Relaxed structures from a DFT study of these cases:
- a Si dangling bond (backed by three O) with added SH near the interface of SiO2 on Si0.5Ge0.5(001) strained to Si
- a Si dangling bond (backed by three O) near the interface of SiO2 on Si0.5Ge0.5(001) strained to Si

They can include metastable forms and reference structures, such as a clean host or a free molecule. Learned potentials proposed many of the starting structures, and made any amorphous part.

A periodic cell (Ge44H6O69SSi89), relaxed in r2SCAN:
209
Lattice="10.8886 0 0 0 10.8886 0 0.5626 0.159 30.5215" pbc="T T T"
O 2.867 8.177 0.123
O 8.378 2.689 0.251
Si 4.412 4.164 0.626
Si 1.694 7.105 0.581
Si 3.943 9.336 0.612
Si 1.34 1.273 0.711
Si 7.521 7.37 0.746
Si 9.172 9.123 0.722
Si 7.285 1.559 0.76
Si 9.44 3.802 0.852
Si 2.801 5.404 1.856
Ge 5.63 8.241 1.927
Si 8.312 5.517 2.003
Ge 0.151 8.248 1.969
Si 2.824 10.895 2
Ge 5.732 2.82 2.053
Si 8.291 10.832 2.1
Ge 0.099 2.641 2.179
Ge 4.211 6.775 3.294
Ge 4.229 1.403 3.358
Si 1.537 4.092 3.389
Ge 9.721 6.807 3.43
Si 1.502 9.571 3.43
Si 7.027 4.177 3.481
Si 6.891 9.563 3.471
Ge 9.619 1.271 3.561
Si 2.885 8.185 4.737
Si 2.892 2.776 4.786
Ge 0.178 5.405 4.85
Ge 5.555 5.447 4.832
Si 8.312 8.204 4.793
Si 8.326 2.774 4.859
Ge 0.15 10.819 4.93
Ge 5.544 10.907 4.864
Ge 1.554 1.393 6.224
Ge 6.968 1.403 6.25
Si 4.197 4.093 6.238
Ge 1.577 6.826 6.211
Ge 6.979 6.834 6.221
Si 4.165 9.519 6.214
Si 9.672 4.075 6.259
Si 9.617 9.494 6.274
Si 2.872 5.43 7.644
Si 8.304 5.415 7.619
Ge 0.154 8.175 7.641
Ge 5.582 8.222 7.634
Si 2.845 10.859 7.624
Si 8.294 10.873 7.646
Ge 0.166 2.75 7.668
Ge 5.587 2.78 7.658
Ge 4.184 1.363 9.017
Ge 9.654 6.771 9.032
Si 1.516 9.534 9.047
Ge 9.64 1.355 9.068
Si 1.552 4.088 9.057
Si 6.988 4.101 9.061
Ge 4.209 6.815 9.061
Si 6.953 9.555 9.055
Si 2.89 2.749 10.449
Si 8.304 8.174 10.396
Si 8.308 2.759 10.474
Ge 5.606 5.423 10.475
Ge 11.035 5.386 10.457
Si 2.858 8.213 10.454
Ge 11.028 10.846 10.479
Ge 5.554 10.896 10.45
Ge 1.542 6.782 11.849
Si 9.6 9.482 11.821
Ge 1.564 1.361 11.858
Ge 6.917 1.405 11.877
Si 4.225 4.075 11.871
Si 9.666 4.069 11.888
Ge 7.011 6.819 11.872
Si 4.173 9.575 11.86
Ge 10.959 8.115 13.216
Ge 5.589 8.248 13.204
Si 8.22 10.805 13.177
Ge 11.07 2.727 13.27
Si 2.91 5.413 13.26
Si 8.344 5.417 13.291
Si 2.866 10.89 13.326
Ge 5.564 2.796 13.377
Ge 9.604 1.244 14.508
Ge 4.272 6.851 14.627
Si 1.459 9.442 14.558
Si 1.593 4.073 14.661
Si 7.024 4.146 14.747
Si 6.919 9.538 14.68
Ge 4.175 1.395 14.828
Ge 9.643 6.776 14.77
Si 10.933 10.714 15.866
Si 8.378 2.655 15.974
Si 2.805 8.168 15.969
Ge 11.128 5.377 16.103
Ge 5.818 5.705 16.122
Si 8.266 8.232 16.093
Si 3.022 2.989 16.226
Ge 5.621 10.889 16.183
O 1.082 0.886 16.565
Si 10.082 3.596 17.263
Si 7.319 1.165 17.432
Si 4.234 4.597 17.359
Si 1.833 6.577 17.395
Si 3.982 9.603 17.361
Si 9.441 9.747 17.384
Si 0.809 1.983 17.727
O 2.301 2.641 17.719
Ge 6.945 7.168 17.783
O 3.071 5.631 17.91
O 8.415 10.926 17.925
H 3.066 10.552 18.055
O 5.018 3.972 18.643
H 9.643 3.985 18.616
O 6.814 2.006 18.739
O 1.118 7.207 18.716
O 10 8.957 18.715
Si 5.331 8.536 18.889
O 0.354 1.152 19.043
Si 6.316 3.396 19.404
O 7.539 4.471 19.465
O 9.606 6.399 19.462
Si 10.645 7.656 19.452
Si 8.022 6.023 19.669
O 5.949 9.804 19.757
O 4.71 7.507 20.016
Si 10.934 1.172 20.625
O 5.821 3.085 20.895
O 9.34 1.084 20.966
O 11.056 8.102 20.951
O 0.662 2.543 21.185
O 4.692 0.736 21.345
O 7.78 6.35 21.258
Si 5.661 10.34 21.263
O 0.734 10.734 21.278
O 3.242 2.848 21.588
Si 4.534 7.611 21.627
Si 4.735 2.295 21.782
O 1.587 4.881 21.941
Si 10.974 9.39 21.923
O 7.069 10.788 21.893
O 3.015 7.199 21.992
Si 8.621 0.198 22.132
Si 1.769 3.269 22.109
O 4.917 9.134 22.067
O 9.402 9.672 22.213
O 5.507 6.598 22.411
Si 7.013 6.093 22.671
Si 2.341 5.993 22.843
O 7.03 4.527 23.108
O 5.259 2.498 23.302
O 0.853 9.097 23.311
O 8.776 0.985 23.528
O 3.517 5.203 23.611
O 1.516 2.91 23.662
O 7.616 6.96 23.902
H 1.68 2.038 24.033
O 1.353 6.61 23.955
Si 6.254 3.5 24.108
Si 0.648 7.968 24.453
O 9.981 7.676 24.632
H 3.486 10.242 24.824
Si 8.155 1.229 24.995
O 7.271 2.582 24.96
Si 3.975 5.129 25.148
O 5.407 4.386 25.16
Si 8.563 7.205 25.192
O 7.262 10.821 25.421
S 2.917 0.157 25.741
O 4.122 6.63 25.737
O 2.847 4.293 25.918
O 1.25 8.46 25.858
O 9.401 1.462 25.997
O 8.722 5.813 26.018
O 8.023 8.384 26.176
O 5.51 8.852 26.178
Si 6.946 9.576 26.419
O 0.803 2.731 26.668
Si 2.109 9.408 26.844
Si 4.59 7.694 26.859
Si 10.204 2.268 27.14
Si 2.08 3.607 27.137
O 9.378 3.626 27.493
Si 8.982 5.204 27.497
O 3.286 8.46 27.46
O 3.133 2.64 27.896
O 5.305 4.182 27.917
O 6.958 10.194 27.923
O 5.413 6.865 27.993
O 1.165 10.035 27.994
O 1.639 4.797 28.13
O 5.426 1.481 28.238
O 10.195 6.056 28.187
O 7.615 5.381 28.336
O 10.385 1.215 28.368
Si 4.604 2.843 28.524
Si 6.028 5.482 28.586
Si 6.187 0.255 28.986
Si 11.082 10.801 29.048
Si 0.587 5.57 29.066
O 9.995 9.759 29.665
O 1.398 6.777 29.778
H 7.782 7.285 29.84
O 5.118 10.234 29.802
O 7.266 0.933 29.974
O 4.496 3.131 30.117
O 10.909 4.522 30.146
O 5.75 5.428 30.192
O 1.033 0.363 30.345
H 2.478 2.376 30.279

A periodic cell (Ge44H6O69SSi89), relaxed in r2SCAN:
209
Lattice="10.8886 0 0 0 10.8886 0 0.5626 0.159 30.5215" pbc="T T T"
O 2.864 8.174 0.132
O 8.379 2.69 0.251
Si 1.689 7.104 0.592
Si 3.938 9.335 0.624
Si 1.335 1.262 0.718
Si 4.405 4.166 0.65
Si 9.16 9.126 0.738
Si 7.283 1.564 0.763
Si 9.453 3.799 0.839
Si 7.515 7.372 0.757
Si 2.795 5.409 1.874
Ge 5.626 8.243 1.939
Si 8.322 5.516 1.997
Ge 0.147 8.253 1.976
Si 2.82 10.892 2.011
Ge 5.733 2.821 2.064
Si 8.283 10.838 2.111
Ge 0.102 2.641 2.182
Ge 4.209 6.779 3.307
Ge 4.227 1.405 3.367
Si 1.532 4.093 3.401
Ge 9.719 6.809 3.435
Si 1.499 9.571 3.442
Si 7.034 4.181 3.484
Si 6.885 9.567 3.482
Ge 9.617 1.277 3.566
Si 2.892 2.78 4.796
Ge 5.56 5.451 4.837
Si 2.884 8.189 4.75
Si 8.31 8.208 4.8
Si 8.327 2.78 4.867
Ge 0.175 5.41 4.859
Ge 0.148 10.825 4.937
Ge 5.541 10.912 4.875
Ge 1.553 1.398 6.234
Si 4.2 4.098 6.244
Ge 1.575 6.83 6.222
Ge 6.978 6.84 6.231
Si 4.163 9.525 6.226
Ge 6.968 1.409 6.257
Si 9.67 4.081 6.27
Si 9.616 9.498 6.281
Si 8.304 5.422 7.629
Ge 5.582 8.228 7.644
Si 2.844 10.866 7.636
Ge 0.166 2.757 7.678
Ge 5.588 2.786 7.667
Si 2.875 5.436 7.652
Ge 0.154 8.181 7.65
Si 8.294 10.879 7.654
Ge 4.185 1.37 9.026
Ge 9.654 6.778 9.042
Ge 9.64 1.361 9.077
Si 1.554 4.096 9.067
Si 6.988 4.109 9.071
Ge 4.21 6.822 9.07
Si 1.516 9.541 9.057
Si 6.954 9.562 9.065
Si 8.305 8.182 10.406
Si 2.893 2.757 10.459
Si 8.31 2.767 10.484
Ge 5.607 5.432 10.485
Ge 11.037 5.395 10.467
Si 2.859 8.221 10.464
Ge 5.556 10.904 10.461
Ge 11.03 10.854 10.489
Si 9.601 9.491 11.83
Ge 1.567 1.37 11.867
Ge 6.919 1.415 11.888
Si 4.226 4.085 11.881
Si 9.668 4.077 11.898
Ge 1.544 6.792 11.86
Ge 7.012 6.828 11.882
Si 4.175 9.583 11.871
Ge 10.961 8.127 13.227
Ge 5.591 8.256 13.216
Si 8.224 10.814 13.187
Ge 11.075 2.737 13.28
Si 2.913 5.424 13.27
Si 8.346 5.427 13.301
Si 2.869 10.899 13.337
Ge 5.566 2.807 13.387
Ge 9.611 1.254 14.517
Ge 4.274 6.859 14.64
Si 1.462 9.453 14.57
Si 1.596 4.085 14.672
Si 6.922 9.548 14.688
Ge 4.177 1.407 14.837
Si 7.026 4.157 14.758
Ge 9.646 6.786 14.78
Si 10.937 10.726 15.88
Si 8.383 2.666 15.979
Si 2.806 8.177 15.982
Ge 11.132 5.39 16.114
Ge 5.82 5.715 16.138
Si 8.268 8.241 16.104
Si 3.026 3.002 16.238
Ge 5.625 10.9 16.189
O 1.081 0.895 16.59
Si 10.084 3.609 17.271
Si 7.325 1.175 17.435
Si 4.237 4.607 17.378
Si 1.834 6.589 17.412
Si 3.983 9.618 17.365
Si 9.444 9.756 17.394
Si 0.811 2.001 17.744
O 2.303 2.657 17.729
Ge 6.945 7.185 17.798
O 3.072 5.641 17.925
O 8.419 10.936 17.933
H 3.068 10.57 18.056
H 9.641 4.003 18.62
O 6.821 2.02 18.738
O 5.021 3.983 18.663
O 1.118 7.214 18.735
O 10.004 8.968 18.726
Si 5.331 8.559 18.896
O 0.359 1.189 19.071
Si 6.327 3.407 19.412
O 7.547 4.486 19.468
O 9.604 6.416 19.487
Si 10.647 7.67 19.471
Si 8.021 6.038 19.685
O 5.945 9.834 19.756
O 4.708 7.534 20.024
Si 10.937 1.205 20.654
O 5.853 3.084 20.906
O 9.341 1.134 20.99
O 11.057 8.122 20.97
O 0.666 2.573 21.219
O 4.662 0.763 21.329
O 7.768 6.355 21.275
Si 5.65 10.378 21.26
O 0.721 10.755 21.291
O 3.263 2.94 21.529
Si 4.537 7.645 21.636
Si 4.724 2.321 21.766
O 1.59 4.933 21.927
Si 10.952 9.416 21.934
O 7.052 10.857 21.882
O 3.014 7.251 22.007
Si 8.608 0.233 22.135
Si 1.792 3.317 22.095
O 4.942 9.159 22.071
O 9.373 9.695 22.188
O 5.485 6.605 22.416
Si 6.99 6.098 22.683
Si 2.33 6.046 22.84
O 7.005 4.534 23.125
O 5.216 2.522 23.299
O 0.801 9.131 23.34
O 8.765 0.983 23.551
O 1.561 2.794 23.608
O 3.483 5.224 23.625
O 7.575 6.961 23.924
O 1.344 6.645 23.963
Si 6.224 3.501 24.112
H 2.012 3.232 24.339
Si 0.612 7.989 24.469
O 9.948 7.658 24.617
Si 8.123 1.224 25.007
O 7.233 2.574 24.964
H 1.885 0.498 25.197
O 5.375 4.384 25.172
Si 3.945 5.122 25.16
Si 8.536 7.204 25.202
O 7.23 10.814 25.427
S 3.039 10.893 25.685
O 2.788 4.2 25.836
O 4.054 6.59 25.815
O 1.165 8.469 25.898
O 9.358 1.462 26.025
O 8.703 5.815 26.034
O 8.003 8.385 26.187
O 5.483 8.833 26.202
Si 6.917 9.57 26.427
O 0.77 2.728 26.683
Si 2.08 9.405 26.85
Si 4.554 7.691 26.894
Si 2.052 3.598 27.143
Si 10.168 2.267 27.163
O 9.354 3.631 27.512
Si 8.961 5.21 27.514
O 3.255 8.466 27.486
O 3.114 2.67 27.921
O 5.283 4.195 27.934
O 6.932 10.199 27.927
O 5.389 6.875 28.029
O 1.122 10.023 28.001
O 1.631 4.843 28.072
O 10.174 6.06 28.209
O 5.402 1.488 28.25
O 10.362 1.219 28.39
O 7.595 5.391 28.352
Si 4.589 2.853 28.545
Si 6.009 5.491 28.61
Si 6.171 0.263 28.996
Si 0.584 5.572 29.058
Si 11.061 10.798 29.059
O 9.968 9.765 29.683
O 1.397 6.767 29.788
O 5.107 10.241 29.817
H 7.772 7.297 29.85
O 7.256 0.944 29.976
O 4.487 3.136 30.137
O 10.934 4.489 30.122
O 5.742 5.43 30.215
H 2.478 2.357 30.281
O 1.019 0.357 30.355

A periodic cell (Ge44H6O69SSi89), relaxed in r2SCAN:
209
Lattice="10.8886 0 0 0 10.8886 0 0.5626 0.159 30.5215" pbc="T T T"
O 2.867 8.166 0.13
O 8.385 2.676 0.242
Si 4.405 4.163 0.642
Si 1.692 7.096 0.59
Si 3.939 9.326 0.622
Si 1.335 1.249 0.715
Si 7.287 1.551 0.749
Si 7.516 7.36 0.749
Si 9.162 9.112 0.729
Si 9.459 3.786 0.83
Si 2.8 5.403 1.872
Ge 5.63 8.234 1.933
Ge 5.733 2.809 2.049
Si 8.326 5.503 1.987
Ge 0.148 8.243 1.971
Si 2.822 10.881 2.009
Si 8.287 10.827 2.1
Ge 0.107 2.634 2.177
Ge 4.213 6.772 3.304
Ge 4.23 1.396 3.359
Si 1.537 4.086 3.396
Ge 9.721 6.797 3.428
Si 1.5 9.561 3.438
Si 7.036 4.168 3.471
Si 6.89 9.559 3.474
Ge 9.621 1.266 3.557
Si 2.886 8.18 4.746
Si 2.896 2.77 4.79
Ge 5.565 5.439 4.829
Si 8.313 8.198 4.792
Si 8.329 2.769 4.857
Ge 0.178 5.401 4.853
Ge 0.15 10.816 4.932
Ge 5.544 10.902 4.868
Ge 1.557 1.388 6.227
Si 4.203 4.089 6.237
Ge 1.578 6.82 6.216
Ge 6.982 6.83 6.223
Si 4.166 9.516 6.22
Ge 6.971 1.399 6.25
Si 9.672 4.07 6.261
Si 9.619 9.488 6.275
Si 2.878 5.426 7.645
Si 8.307 5.412 7.622
Ge 0.157 8.172 7.644
Ge 5.585 8.218 7.636
Si 2.848 10.857 7.629
Si 8.297 10.87 7.647
Ge 0.169 2.747 7.67
Ge 5.592 2.777 7.66
Ge 4.188 1.361 9.019
Ge 9.658 6.769 9.036
Ge 9.643 1.352 9.07
Si 1.557 4.085 9.059
Si 6.992 4.099 9.064
Ge 4.213 6.812 9.064
Si 1.519 9.532 9.051
Si 6.957 9.552 9.058
Si 8.308 8.172 10.399
Si 2.896 2.748 10.452
Si 8.313 2.758 10.477
Ge 5.611 5.422 10.478
Ge 11.041 5.385 10.46
Si 2.862 8.212 10.457
Ge 11.033 10.845 10.483
Ge 5.559 10.895 10.453
Si 9.604 9.482 11.823
Ge 1.57 1.361 11.861
Ge 6.921 1.406 11.88
Si 4.229 4.075 11.874
Si 9.672 4.069 11.891
Ge 1.548 6.782 11.853
Ge 7.015 6.819 11.875
Si 4.178 9.574 11.864
Ge 10.965 8.116 13.218
Ge 5.594 8.247 13.209
Si 8.226 10.805 13.179
Ge 11.078 2.729 13.274
Si 2.917 5.414 13.264
Si 8.35 5.418 13.294
Si 2.873 10.89 13.33
Ge 5.57 2.797 13.381
Ge 9.611 1.246 14.508
Ge 4.278 6.85 14.634
Si 1.466 9.443 14.562
Si 1.601 4.076 14.666
Si 6.924 9.54 14.682
Ge 4.181 1.398 14.832
Si 7.03 4.149 14.751
Ge 9.65 6.778 14.773
Si 10.941 10.718 15.867
Si 8.386 2.658 15.973
Si 2.81 8.167 15.975
Ge 11.136 5.382 16.108
Ge 5.824 5.707 16.132
Si 8.274 8.236 16.095
Si 3.031 2.992 16.233
Ge 5.627 10.889 16.186
O 1.089 0.892 16.565
Si 10.089 3.6 17.263
Si 7.327 1.167 17.429
Si 4.242 4.599 17.372
Si 1.838 6.58 17.406
Si 3.985 9.604 17.364
Si 9.45 9.752 17.385
Si 0.814 1.988 17.729
O 2.307 2.644 17.724
Ge 6.953 7.178 17.789
O 3.077 5.634 17.921
O 8.422 10.929 17.925
H 3.07 10.554 18.057
H 9.651 3.992 18.615
O 6.825 2.013 18.733
O 5.027 3.976 18.658
O 1.125 7.21 18.729
O 10.009 8.962 18.715
Si 5.341 8.55 18.894
O 0.352 1.159 19.043
Si 6.336 3.403 19.404
O 7.557 4.479 19.454
O 9.612 6.414 19.485
Si 10.654 7.669 19.464
Si 8.029 6.032 19.676
O 5.95 9.832 19.747
O 4.737 7.526 20.036
Si 10.95 1.207 20.63
O 5.867 3.088 20.903
O 9.359 1.141 20.988
O 11.066 8.132 20.959
O 0.688 2.592 21.145
Si 5.667 10.382 21.25
O 4.678 0.765 21.326
O 7.768 6.345 21.265
O 0.741 10.765 21.28
O 3.275 2.939 21.525
Si 4.56 7.65 21.646
Si 4.737 2.325 21.761
O 1.616 4.95 21.868
Si 10.974 9.427 21.925
O 7.073 10.853 21.864
O 3.035 7.266 22.017
Si 8.626 0.241 22.132
Si 1.794 3.331 22.052
O 4.954 9.171 22.074
O 9.399 9.709 22.198
O 5.508 6.624 22.445
Si 7.013 6.099 22.686
Si 2.334 6.046 22.816
O 7.015 4.536 23.132
O 5.226 2.52 23.295
O 0.837 9.128 23.32
O 8.756 0.997 23.546
O 1.499 2.824 23.554
O 3.478 5.221 23.611
O 1.324 6.631 23.925
O 7.637 6.962 23.907
Si 6.228 3.502 24.113
H 1.988 3.175 24.305
Si 0.645 7.994 24.457
O 9.983 7.705 24.675
H 3.331 10.3 24.782
Si 8.117 1.22 25.006
O 7.228 2.572 24.973
Si 3.936 5.117 25.148
O 5.371 4.387 25.164
Si 8.564 7.211 25.21
O 7.221 10.804 25.409
S 2.92 0.174 25.811
O 2.785 4.191 25.822
O 4.04 6.583 25.809
O 1.285 8.463 25.852
O 9.344 1.447 26.032
O 8.725 5.815 26.03
O 7.997 8.38 26.189
O 5.481 8.808 26.166
Si 6.904 9.561 26.411
O 0.764 2.731 26.679
Si 4.558 7.677 26.887
Si 2.113 9.412 26.866
Si 2.05 3.594 27.129
Si 10.17 2.254 27.156
O 9.355 3.619 27.509
Si 8.971 5.199 27.509
O 3.272 8.45 27.504
O 3.112 2.657 27.903
O 5.282 4.188 27.925
O 6.909 10.189 27.911
O 5.405 6.864 28.013
O 1.151 10.009 28.021
O 1.644 4.839 28.066
O 10.181 6.048 28.209
O 5.4 1.488 28.255
O 7.601 5.377 28.342
O 10.376 1.204 28.381
Si 4.583 2.851 28.538
Si 6.016 5.48 28.6
Si 6.165 0.255 28.988
Si 0.594 5.56 29.055
Si 11.065 10.784 29.061
O 9.97 9.746 29.671
O 1.401 6.755 29.788
H 7.773 7.287 29.842
O 5.104 10.238 29.817
O 7.264 0.926 29.962
O 4.467 3.142 30.128
O 10.945 4.472 30.115
O 5.748 5.421 30.206
H 2.473 2.329 30.262
O 1.004 0.342 30.369

A periodic cell (Ge44H6O69SSi89), relaxed in HSE06:
209
Lattice="10.8886 0 0 0 10.8886 0 0.5626 0.159 30.5215" pbc="T T T"
O 2.875 8.16 0.143
O 8.379 2.683 0.264
Si 4.414 4.169 0.644
Si 1.7 7.091 0.596
Si 3.945 9.32 0.632
Si 1.343 1.237 0.711
Si 9.172 9.119 0.739
Si 7.287 1.555 0.765
Si 9.454 3.789 0.848
Si 7.529 7.361 0.77
Si 2.809 5.405 1.877
Ge 5.637 8.23 1.943
Si 8.327 5.503 2.009
Ge 0.153 8.24 1.977
Si 2.817 10.868 2.015
Ge 5.731 2.81 2.06
Si 8.288 10.827 2.108
Ge 0.115 2.626 2.174
Ge 4.217 6.771 3.312
Ge 4.225 1.392 3.361
Si 1.544 4.082 3.394
Ge 9.726 6.799 3.438
Si 1.503 9.554 3.447
Si 7.034 4.168 3.483
Si 6.893 9.557 3.48
Ge 9.624 1.267 3.561
Si 2.896 2.769 4.791
Ge 5.564 5.439 4.837
Si 2.889 8.177 4.751
Si 8.315 8.199 4.795
Si 8.331 2.769 4.859
Ge 0.184 5.395 4.853
Ge 0.15 10.813 4.934
Ge 5.543 10.902 4.868
Ge 1.557 1.387 6.228
Ge 6.973 1.396 6.249
Si 4.201 4.087 6.24
Ge 1.581 6.815 6.218
Ge 6.984 6.829 6.226
Si 4.166 9.515 6.221
Si 9.673 4.07 6.26
Si 9.617 9.488 6.277
Si 2.879 5.422 7.647
Si 8.309 5.409 7.619
Ge 0.157 8.169 7.64
Ge 5.585 8.218 7.636
Si 2.848 10.854 7.627
Si 8.296 10.867 7.647
Ge 0.168 2.746 7.669
Ge 5.592 2.775 7.657
Ge 4.188 1.359 9.015
Ge 9.656 6.767 9.032
Si 1.519 9.529 9.045
Ge 9.641 1.351 9.068
Si 1.556 4.083 9.057
Si 6.994 4.097 9.059
Ge 4.212 6.812 9.062
Si 6.957 9.551 9.055
Si 2.895 2.747 10.445
Si 8.306 8.171 10.392
Ge 5.559 10.894 10.449
Si 8.31 2.757 10.472
Ge 5.612 5.42 10.47
Ge 11.04 5.385 10.455
Si 2.858 8.212 10.452
Ge 11.032 10.842 10.474
Ge 1.545 6.783 11.85
Si 9.602 9.48 11.814
Ge 1.57 1.357 11.851
Ge 6.92 1.405 11.879
Si 4.227 4.074 11.863
Si 9.667 4.068 11.881
Ge 7.014 6.817 11.867
Si 4.172 9.574 11.855
Ge 10.96 8.119 13.213
Ge 5.587 8.245 13.195
Si 8.227 10.799 13.17
Ge 11.074 2.727 13.257
Si 2.918 5.412 13.252
Si 8.346 5.415 13.283
Si 2.869 10.887 13.322
Ge 5.562 2.797 13.372
Ge 9.615 1.243 14.496
Si 1.597 4.073 14.645
Ge 4.272 6.849 14.623
Si 1.465 9.446 14.558
Si 7.024 4.148 14.737
Si 6.919 9.535 14.666
Ge 4.173 1.395 14.822
Ge 9.64 6.777 14.761
Si 8.38 2.655 15.948
Si 10.935 10.714 15.863
Si 2.806 8.166 15.966
Ge 11.133 5.379 16.079
Ge 5.821 5.707 16.118
Si 8.253 8.225 16.083
Si 3.015 2.99 16.216
Ge 5.625 10.886 16.167
O 1.069 0.868 16.599
Si 10.079 3.602 17.233
Si 3.987 9.604 17.348
Si 7.326 1.166 17.406
Si 4.231 4.594 17.35
Si 1.831 6.573 17.388
Si 9.433 9.74 17.359
Si 0.801 1.996 17.728
O 2.29 2.651 17.701
Ge 6.94 7.17 17.787
O 3.069 5.629 17.896
O 8.419 10.927 17.896
H 3.074 10.558 18.035
O 5.024 3.97 18.627
H 9.627 4.013 18.573
O 6.823 2.018 18.702
O 1.104 7.194 18.704
O 9.997 8.944 18.68
Si 5.328 8.549 18.887
O 11.233 1.219 19.07
Si 6.323 3.395 19.384
Si 10.64 7.661 19.441
O 7.541 4.473 19.452
O 9.598 6.41 19.48
Si 8.019 6.021 19.676
O 5.939 9.823 19.743
O 4.707 7.53 20.017
Si 10.93 1.217 20.65
O 5.836 3.069 20.872
O 11.058 8.136 20.928
O 9.338 1.143 20.995
O 0.658 2.578 21.227
Si 5.649 10.37 21.244
O 4.66 0.75 21.309
O 7.767 6.329 21.265
O 0.715 10.762 21.27
O 3.254 2.921 21.523
Si 4.543 7.643 21.627
Si 4.718 2.308 21.743
O 1.601 4.928 21.922
Si 10.949 9.419 21.901
O 7.052 10.848 21.86
O 3.023 7.244 21.999
Si 8.604 0.224 22.122
Si 1.792 3.314 22.094
O 4.942 9.156 22.059
O 9.371 9.691 22.154
O 5.498 6.614 22.409
Si 6.994 6.088 22.675
Si 2.332 6.046 22.831
O 6.988 4.527 23.12
O 5.218 2.507 23.27
O 0.793 9.129 23.306
O 8.756 0.949 23.549
O 1.561 2.799 23.606
O 3.478 5.232 23.627
O 1.335 6.651 23.937
O 7.593 6.939 23.916
Si 6.212 3.483 24.094
H 1.993 3.251 24.337
Si 0.61 7.997 24.442
O 9.948 7.673 24.608
O 7.225 2.557 24.938
Si 8.12 1.214 25
H 1.911 0.48 25.167
O 5.352 4.346 25.16
Si 3.94 5.112 25.158
Si 8.545 7.203 25.194
O 7.232 10.811 25.443
S 3.052 10.887 25.689
O 2.771 4.212 25.835
O 4.078 6.574 25.813
O 1.173 8.479 25.863
O 9.357 1.476 26.007
O 8.731 5.822 26.032
O 7.998 8.381 26.174
O 5.486 8.823 26.215
Si 6.918 9.563 26.433
O 0.774 2.722 26.688
Si 2.081 9.398 26.834
Si 4.556 7.678 26.894
Si 2.053 3.595 27.142
Si 10.169 2.262 27.152
O 9.362 3.63 27.505
Si 8.976 5.209 27.509
O 3.248 8.447 27.467
O 3.13 2.676 27.905
O 5.312 4.18 27.934
O 6.926 10.191 27.932
O 5.383 6.86 28.031
O 1.118 10.004 27.984
O 1.63 4.824 28.086
O 10.186 6.05 28.213
O 5.399 1.48 28.271
O 7.605 5.4 28.336
O 10.357 1.197 28.364
Si 4.597 2.853 28.544
Si 6.023 5.484 28.606
Si 6.173 0.254 29.005
Si 11.062 10.784 29.043
Si 0.589 5.56 29.068
O 9.979 9.756 29.685
O 1.411 6.745 29.799
O 5.119 10.233 29.834
H 7.794 7.273 29.866
O 7.261 0.935 29.98
O 4.474 3.155 30.13
O 10.926 4.492 30.134
O 5.763 5.42 30.21
O 1.025 0.357 30.328
H 2.523 2.321 30.29
